DFT results

Task: estimate the DFT (PBEsol) result for a neutral Cuᵢ center in US₂O₉ (P1̄, no. 2) (24-atom cell, from the pure elements).
Answer: formation energy 1.02 eV

Task: estimate the HSE06 hybrid DFT result for HfTi₂C₂N (112̄0) (P3m1, no. 156) (7.8 Å film) (remark: doubtful: it includes the strain energy of another functional's geometry).
Answer: surface energy 3.58 J/m2

Q: What does DFT (PBEsol) give for Co5Ni4CuAg2 (Cm)?
A: The formation energy is 0.21 eV/atom.

Q: What does PET-OMat-S (machine-learned potential) give for the (101) surface of CuAl2Se4 (I-42m) (9.5 Å film)?
A: The surface energy is 0.53 J/m2.

Task: estimate the HISS result for Zr₈Zn₇Cu (I4/mmm, no. 139) (close pair) (remark: doubtful: it includes the strain energy of another functional's geometry).
Answer: interaction energy of the pair (negative for attraction) 0.089 eV

Q: What does SCAN+rVV10 give for ordered Na₀.₅Li₀.₅O (P6₃/mmc, no. 194) (remark: doubtful: it includes the strain energy of another functional's geometry)?
A: The formation energy is -1.52 eV/atom.

Task: estimate the HSE06 hybrid DFT result for Ga₄Al₃P₇ (I4̄m2, no. 119).
Answer: computed widest gap near the Fermi level 2.302 eV and computed gap between filled and empty levels 2.302 eV

Q: What does DFT (PBEsol) give for magnesium boron nitride (0001) (P6₃/m, no. 176) (4.5 Å film)?
A: The surface energy is 0.78 J/m2.

Task: estimate the r2SCAN+rVV10 result for AgCoF₄ (Cmmm, no. 65) (remark: not the ground state).
Answer: largest spin moment on one atom 3.075 μB

Q: What does DFT (PBEsol) give for PtPd₂Te₆ (P3̄m1, no. 164)?
A: The density of states within about 0.4 eV of the Fermi level is 0.440 states/eV per atom.

Task: estimate the DFT (PBEsol) result for a neutral Zn_Si center in IrRhZnSi (F4̄3m, no. 216) (64-atom cell).
Answer: density of states within about 0.4 eV of the Fermi level 0.405 states/eV per atom

Q: What does rVV10 give for ordered Hf₀.₇₅Zr₀.₂₅S₁.₂₅Te₀.₇₅ (P3m1, no. 156)?
A: The density of states within about 0.4 eV of the Fermi level is 0.255 states/eV per atom.

Q: What does DFT (PBEsol) give for SrPdF6 (R-3m)?
A: The formation energy is -2.34 eV/atom.

Task: estimate the DFT (PBEsol) result for ordered Cd₀.₂Hg₀.₈S₀.₂Se₀.₈ (010) (Imm2, no. 44) (4.3 Å film).
Answer: electron affinity 4.23 eV

Q: What does r2SCAN+SOC give for the (101) surface of Ca2Mg3La (P4/mmm) (11.1 Å film)?
A: The density of states within about 0.2 eV of the Fermi level is 1.024 states/eV per atom.

Task: estimate the r2SCAN+D3(BJ) result for ordered Mg₀.₂Hg₀.₆Zn₀.₂Te (112̄0) (R3m, no. 160) (4.5 Å film) (remark: doubtful: it includes the strain energy of another functional's geometry).
Answer: surface energy 0.27 J/m2

Task: estimate the MS0 result for Ir₄Pt₅ (I4/mmm, no. 139).
Answer: density of states within about 0.4 eV of the Fermi level 1.353 states/eV per atom

Q: What does HSE06 hybrid DFT give for Ta₄W₂Mo₃ (101̄0) (P3̄m1, no. 164) (7.8 Å film)?
A: The computed band gap is 0.00 eV.

Q: What does r2SCAN+D3(BJ) give for K substituting for La in La2Sn2O7 (Fd-3m) (1 in 8)?
A: The net spin moment of the cell is 1.997 μB and the largest spin moment on one atom is 0.235 μB.

Q: What does HSE06 hybrid DFT give for a neutral V_N center (site 4 of 7) in Y₂Sc₄InN₇ (Imm2, no. 44) (28-atom cell)?
A: The computed widest gap near the Fermi level is 0.744 eV and the computed gap between filled and empty levels is 0.000 eV.

Task: estimate the HSE06 hybrid DFT result for Ba₄Sr₂O₅N (P1, no. 1) (middle pair) (remark: doubtful: it includes the strain energy of another functional's geometry).
Answer: interaction energy of the pair (negative for attraction) 0.157 eV

Q: What does HSE06 hybrid DFT give for a neutral V_O center (site 4 of 6) in CuGaSn₃O₈ (Cm, no. 8) (26-atom cell, from the pure elements) (remark: doubtful: it includes the strain energy of another functional's geometry)?
A: The formation energy is 3.99 eV.

Q: What does rigid-ion Morse (force field) give for ZrSnO₄ (100) (I4̄m2, no. 119) (4.0 Å film)?
A: The surface energy is 1.78 J/m2.

Q: What does revPBE0 give for a Zr_Zn center in wurtzite zinc selenide (P6₃mc, no. 186) (1 in 24) (remark: doubtful)?
A: The net spin moment of the cell is 2 μB.

Task: estimate the HISS result for Ti₃Nb₂Ru₅ (101) (P4/mmm, no. 123) (6.0 Å film).
Answer: computed band gap 0.00 eV

Q: What does r2SCAN meta-GGA give for a neutral S vacancy (site 2 of 2) in Sc5PS4 (Immm) (30-atom cell)?
A: The mean outward shift of the defect site's first shell of neighbours is 0.034 Å and the largest shift of a host atom is 0.063 Å.

Task: estimate the DFT-LDA result for a neutral V_O center in Zr₆NO₂ (Pnnm, no. 58) (36-atom cell).
Answer: density of states within about 0.4 eV of the Fermi level 0.630 states/eV per atom

Q: What does HSE06 hybrid DFT give for BiGaSe₃ (010) (P2₁/m, no. 11) (7.8 Å film) (remark: doubtful: the cells may differ in a second way, such as a distortion that only some of them made, so their differences needn't come from the stated change)?
A: The computed band gap is 2.09 eV.

Q: What does HSE06 hybrid DFT give for Ti5Rh4Pd (P4/mmm)?
A: The density of states within about 0.2 eV of the Fermi level is 0.671 states/eV per atom.

Task: estimate the DFT (PBEsol) result for a neutral Ca-on-Mg antisite in BaCaMgTe3 (Cmcm) (36-atom cell, from the pure elements).
Answer: formation energy -0.59 eV

Q: What does HSE06 hybrid DFT give for a Ga_Zn center (site 3 of 4) in Hg₃Zn₄Te₇ (Cm, no. 8) (25% Ga)?
A: The computed widest gap near the Fermi level is 0.497 eV and the computed gap between filled and empty levels is 0.000 eV.

Q: What does DFT (PBEsol) give for GeGaF₅ (C2/c, no. 15)?
A: The mean electron effective mass is 0.88 m_e.